γ-InSe (R3m) with Br on 3.12% of the Se sites (5.3×10²⁰ cm⁻³), bulk layered crystal, periodic array of neutral dopants, site beside 3 In (in its layer's upper half, along z), at the undoped r2SCAN+rVV10 lattice, site symmetry 3m, no spin-orbit coupling
functional: r2SCAN on r2SCAN+rVV10 geometries
remark: not checked against measurements; another form is close in energy, and other methods may prefer it
free electrons per dopant: 1

BAs (F-43m) with S on 1.56% of the As sites (5.7×10²⁰ cm⁻³), periodic array of neutral dopants, at the undoped r2SCAN lattice, no spin-orbit coupling
functional: TASK on r2SCAN geometries
remark: not checked against measurements
free electrons per dopant: 1

hexagonal InN (P63mc) in which Ge substitutes for 2.78% of the In (dopant concentration 8.9×10²⁰ cm⁻³), neutral dopants in a periodic supercell, undoped r2SCAN lattice parameters, without SOC
functional: r²SCAN
remark: not checked against measurements
free electrons per dopant: 1

Si-doped cubic BN (F-43m) with 1.56% of the B sites substituted (1.3×10²¹ cm⁻³), neutral dopants in a periodic supercell, undoped r2SCAN lattice parameters, without SOC
functional: TASK on r2SCAN geometries
remark: not checked against measurements
free electrons per dopant: 1

InN (P63mc) with Se on 1.39% of the N sites (4.5×10²⁰ cm⁻³), periodic array of neutral dopants, at the undoped r2SCAN lattice, no spin-orbit coupling
functional: TASK on r2SCAN geometries
remark: not checked against measurements
free electrons per dopant: 1

P63mc phase of ZnO incorporating 2.6×10²¹ As atoms per cm³ in place of 6.25% of its Zn atoms, neutral dopants repeated periodically, r2SCAN lattice constants of the undoped host, site symmetry m (C_s), SOC neglected
functional: HSE06 on r2SCAN geometries
remark: not checked against measurements; one dopant per cell can't show mixed charge states
free electrons per dopant: 1

InN (P63mc) with O on 1.39% of the N sites (4.5×10²⁰ cm⁻³), periodic array of neutral dopants, at the undoped r2SCAN lattice, no spin-orbit coupling
functional: r²SCAN
remark: not checked against measurements
free electrons per dopant: 1

CdSe:Br (wurtzite, P6₃mc) with Br replacing 2.78% of the Se atoms (4.9×10²⁰ cm⁻³), neutral dopants in a periodic supercell, lattice constants fixed at the undoped r2SCAN+rVV10 values, without SOC
functional: HSE06 on r2SCAN geometries
remark: not checked against measurements
free electrons per dopant: 1
theoretical host bandgap before doping: 1.556 eV

anatase TiO2 (I41/amd) with F on 3.12% of the O sites (1.8×10²¹ cm⁻³), periodic array of neutral dopants, at the undoped r2SCAN lattice, no spin-orbit coupling
functional: TASK on r2SCAN geometries
remark: not checked against measurements
free electrons per dopant: 1

P-4m2 InAlP2 doped with 1.4×10^21 cm^-3 Se on P sites (6.25% substitution), ordered alloy, periodic dopants in charge state q = 0, undoped lattice parameters from r2SCAN, w/o SOC
functional: HSE06 on r2SCAN geometries
remark: not checked against measurements
free electrons per dopant: 1
theoretical host bandgap before doping: 2.266 eV

GaAlAs2 in the P-4m2 structure with 3.12% substitution of Al by Si (3.4×10²⁰ cm⁻³), ordered alloy, periodic dopants in charge state q = 0, undoped lattice parameters from r2SCAN, w/o SOC
functional: TASK on r2SCAN geometries
remark: not checked against measurements
free electrons per dopant: 1

Zn2SnO4 (P4122) containing 7.7×10²⁰ cm⁻³ substitutional Mo on Zn sites (3.12% site fraction), ordered neutral dopants, site CN = 6 (O neighbors), undoped-host lattice (r2SCAN), w/o SOC
functional: TASK on r2SCAN geometries
remark: not checked against measurements; one dopant per cell can't show mixed charge states
free electrons per dopant: 1